Calculated properties

amorphous Ga2O3, Ga atom (neighbours O at 1.81, 1.86, 1.86 and 1.86 Å; nearest metal Ga at 2.78 Å; 4.67 Å from the defect) at an O vacancy (charge +1; the missing O was bonded to 3 Ga; nearest metals Ga at 1.7 Å, Ga at 2.5 Å, Ga at 2.6 Å, Ga at 3.6 Å and Ga at 3.6 Å) / LAK on r²SCAN geometries (remark: not checked against measurements; a learned potential made the glass; the isotropic part lacks core polarization; this form is never the stable one in HSE06) / Ga-69 isotropic HFCC: 46.9 MHz / principal ⁶⁹Ga hyperfine coupling constant of smallest magnitude: 44.5 MHz / intermediate-magnitude ⁶⁹Ga A-tensor principal component: 44.6 MHz / ⁶⁹Ga hyperfine principal value (largest in magnitude): 51.6 MHz
a-InGaZnO4 obtained at a quenching rate of 3 K ps⁻¹, Ga atom (neighbours O at 1.82, 1.84 and 1.88 Å; nearest metal Ga at 2.58 Å; 1.98 Å from the defect) with the most spin in its sphere at an O vacancy (charge +1; the missing O was bonded to 3 Ga; nearest metals Ga at 1.8 Å, Ga at 2.0 Å, Ga at 2.4 Å, Ga at 2.8 Å and Zn at 3.4 Å) / HSE06 on r²SCAN geometries (remark: not checked against measurements; a learned potential made the glass; this method's Ga and In couplings were 30 to 70% too small in two measured radicals; the isotropic part lacks core polarization; this form is never the stable one in HSE06) / Ga-69 isotropic HFCC: 1537 MHz / principal ⁶⁹Ga hyperfine coupling constant of smallest magnitude: 1453 MHz / intermediate-magnitude ⁶⁹Ga A-tensor principal component: 1457 MHz / ⁶⁹Ga hyperfine principal value (largest in magnitude): 1702 MHz
amorphous Ga-Zn-O with Ga:Zn = 1:1, Ga atom (neighbours O at 1.82, 1.83 and 1.85 Å; nearest metal Zn at 3.14 Å; 1.9 Å from the defect) at an O vacancy (charge +1; the missing O was bonded to 2 Ga and 1 Zn; nearest metals Ga at 1.8 Å, Ga at 1.9 Å, Zn at 2.6 Å, Ga at 3.5 Å and Ga at 3.8 Å) / LAK on r²SCAN geometries (remark: not checked against measurements; a learned potential made the glass; the isotropic part lacks core polarization; this form is never the stable one in HSE06) / Ga-69 isotropic HFCC: 645 MHz / principal ⁶⁹Ga hyperfine coupling constant of smallest magnitude: 599 MHz / intermediate-magnitude ⁶⁹Ga A-tensor principal component: 602 MHz / ⁶⁹Ga hyperfine principal value (largest in magnitude): 735 MHz
amorphous 1:2:1 indium-gallium-zinc oxide, Ga atom (neighbours O at 1.80, 1.87 and 1.92 Å; H at 1.58 Å; nearest metal Zn at 2.93 Å; 1.58 Å from the defect) at an O vacancy holding one H (charge 0; as H on metal; the missing O was bonded to 3 In and 1 Ga; nearest metals Ga at 2.2 Å, In at 2.4 Å, In at 2.5 Å, In at 2.6 Å and Zn at 3.1 Å) / LAK on r²SCAN geometries (remark: not checked against measurements; a learned potential made the glass; it may ionize in a larger cell; the isotropic part lacks core polarization; this form is never the stable one in HSE06) / Ga-69 isotropic HFCC: 69.5 MHz / principal ⁶⁹Ga hyperfine coupling constant of smallest magnitude: 64.0 MHz / intermediate-magnitude ⁶⁹Ga A-tensor principal component: 64.5 MHz / ⁶⁹Ga hyperfine principal value (largest in magnitude): 79.9 MHz
amorphous Ga-Zn-O with Ga:Zn = 2:1, Ga atom (neighbours O at 1.82, 1.86 and 1.94 Å; nearest metal Zn at 2.96 Å; 1.9 Å from the defect) with the most spin in its sphere at an O vacancy (charge +1; the missing O was bonded to 2 Ga and 1 Zn; nearest metals Ga at 1.9 Å, Zn at 2.0 Å, Ga at 2.2 Å, Ga at 3.2 Å and Ga at 3.5 Å) / LAK on r²SCAN geometries (remark: not checked against measurements; a learned potential made the glass; the isotropic part lacks core polarization; this form is never the stable one in HSE06) / Ga-69 isotropic HFCC: 2854 MHz / principal ⁶⁹Ga hyperfine coupling constant of smallest magnitude: 2773 MHz / intermediate-magnitude ⁶⁹Ga A-tensor principal component: 2774 MHz / ⁶⁹Ga hyperfine principal value (largest in magnitude): 3017 MHz
amorphous Ga-Zn-O with Ga:Zn = 5:1, Ga atom (neighbours O at 1.87, 1.93, 1.97 and 2.01 Å; nearest metal Ga at 2.96 Å; 1.94 Å from the defect) with the most spin in its sphere at an O vacancy (charge +1; the missing O was bonded to 3 Ga; nearest metals Ga at 1.9 Å, Ga at 2.1 Å, Ga at 2.2 Å, Zn at 2.9 Å and Ga at 3.0 Å) / HSE06 on r²SCAN geometries (remark: not checked against measurements; a learned potential made the glass; it may ionize in a larger cell; this method's Ga and In couplings were 30 to 70% too small in two measured radicals; the isotropic part lacks core polarization; this form is never the stable one in HSE06) / Ga-69 isotropic HFCC: 1896 MHz / principal ⁶⁹Ga hyperfine coupling constant of smallest magnitude: 1858 MHz / intermediate-magnitude ⁶⁹Ga A-tensor principal component: 1859 MHz / ⁶⁹Ga hyperfine principal value (largest in magnitude): 1971 MHz
amorphous 1:3:2 indium-gallium-zinc oxide, Ga atom (neighbours O at 1.86, 1.86 and 1.89 Å; nearest metal Ga at 3.08 Å; 1.73 Å from the defect) with the most spin in its sphere at an O vacancy (charge +1; the missing O was bonded to 1 In, 1 Ga and 1 Zn; nearest metals Ga at 1.7 Å, Zn at 2.0 Å, In at 2.5 Å, Ga at 3.1 Å and In at 3.5 Å) / r²SCAN (remark: not checked against measurements; a learned potential made the glass; this method's Ga and In couplings were 30 to 70% too small in two measured radicals; the isotropic part lacks core polarization; this form is never the stable one in HSE06) / Ga-69 isotropic HFCC: 1522 MHz / principal ⁶⁹Ga hyperfine coupling constant of smallest magnitude: 1460 MHz / intermediate-magnitude ⁶⁹Ga A-tensor principal component: 1463 MHz / ⁶⁹Ga hyperfine principal value (largest in magnitude): 1644 MHz
amorphous 1:4:1 indium-gallium-zinc oxide, Ga atom (neighbours O at 1.83, 1.86, 1.86 and 1.89 Å; nearest metal Ga at 2.82 Å; 2.0 Å from the defect) at an O vacancy (charge +1; the missing O was bonded to 1 In and 2 Ga; nearest metals Ga at 1.8 Å, Ga at 2.0 Å, In at 3.1 Å, Ga at 3.2 Å and Zn at 3.3 Å) / r²SCAN (remark: not checked against measurements; a learned potential made the glass; this method's Ga and In couplings were 30 to 70% too small in two measured radicals; the isotropic part lacks core polarization; this form is never the stable one in HSE06) / Ga-69 isotropic HFCC: 103 MHz / principal ⁶⁹Ga hyperfine coupling constant of smallest magnitude: 91.0 MHz / intermediate-magnitude ⁶⁹Ga A-tensor principal component: 94.0 MHz / ⁶⁹Ga hyperfine principal value (largest in magnitude): 125 MHz
amorphous 1:1:4 indium-gallium-zinc oxide, Ga atom (neighbours O at 1.81, 1.82 and 1.93 Å; nearest metal Zn at 2.96 Å; 1.62 Å from the defect) with the most spin in its sphere at an O vacancy (charge +1; the missing O was bonded to 2 Ga and 1 Zn; nearest metals Ga at 1.6 Å, Zn at 1.8 Å, Ga at 2.0 Å, Ga at 3.3 Å and Ga at 3.4 Å) / r²SCAN (remark: not checked against measurements; a learned potential made the glass; it may ionize in a larger cell; this method's Ga and In couplings were 30 to 70% too small in two measured radicals; the isotropic part lacks core polarization; this form is never the stable one in HSE06) / Ga-69 isotropic HFCC: 1338 MHz / principal ⁶⁹Ga hyperfine coupling constant of smallest magnitude: 1284 MHz / intermediate-magnitude ⁶⁹Ga A-tensor principal component: 1287 MHz / ⁶⁹Ga hyperfine principal value (largest in magnitude): 1444 MHz
amorphous In-Ga-O with In:Ga = 1:1, Ga atom (neighbours O at 1.82, 1.86, 1.92 and 1.93 Å; nearest metal Ga at 2.93 Å; 1.76 Å from the defect) at an O vacancy (charge +1; the missing O was bonded to 3 Ga; nearest metals Ga at 1.8 Å, Ga at 2.0 Å, Ga at 2.5 Å, In at 3.4 Å and Ga at 3.9 Å) / r²SCAN (remark: not checked against measurements; a learned potential made the glass; it may ionize in a larger cell; this method's Ga and In couplings were 30 to 70% too small in two measured radicals; the isotropic part lacks core polarization; this form is never the stable one in HSE06) / Ga-69 isotropic HFCC: 89.0 MHz / principal ⁶⁹Ga hyperfine coupling constant of smallest magnitude: 83.0 MHz / intermediate-magnitude ⁶⁹Ga A-tensor principal component: 84.0 MHz / ⁶⁹Ga hyperfine principal value (largest in magnitude): 101 MHz
amorphous In-Ga-Zn oxide (In:Ga:Zn = 2:1:2), Ga atom (neighbours O at 1.85, 1.85, 1.86 and 1.92 Å; nearest metal Zn at 3.03 Å; 2.94 Å from the defect) at interstitial H (charge 0; as H on metal; nearest metals Zn at 1.7 Å, Zn at 2.8 Å, Ga at 2.9 Å, In at 3.2 Å and In at 3.3 Å) / r²SCAN (remark: a learned potential made the glass; the structure isn't a minimum in HSE06; this method's Ga and In couplings were 30 to 70% too small in two measured radicals; the isotropic part lacks core polarization; this form is never the stable one in HSE06) / Ga-69 isotropic HFCC: -16.3 MHz / principal ⁶⁹Ga hyperfine coupling constant of smallest magnitude: -15.4 MHz / intermediate-magnitude ⁶⁹Ga A-tensor principal component: -16.4 MHz / ⁶⁹Ga hyperfine principal value (largest in magnitude): -16.9 MHz
amorphous In-Ga-O with In:Ga = 1:5, Ga atom (neighbours O at 1.83, 1.85, 1.88 and 1.90 Å; nearest metal Ga at 3.05 Å; 4.72 Å from the defect) at an O vacancy (charge +1; the missing O was bonded to 3 Ga; nearest metals Ga at 1.7 Å, Ga at 1.9 Å, Ga at 2.3 Å, In at 3.5 Å and Ga at 3.7 Å) / r²SCAN (remark: not checked against measurements; a learned potential made the glass; this method's Ga and In couplings were 30 to 70% too small in two measured radicals; the isotropic part lacks core polarization; this form is never the stable one in HSE06) / Ga-69 isotropic HFCC: 41.5 MHz / principal ⁶⁹Ga hyperfine coupling constant of smallest magnitude: 39.0 MHz / intermediate-magnitude ⁶⁹Ga A-tensor principal component: 39.2 MHz / ⁶⁹Ga hyperfine principal value (largest in magnitude): 46.4 MHz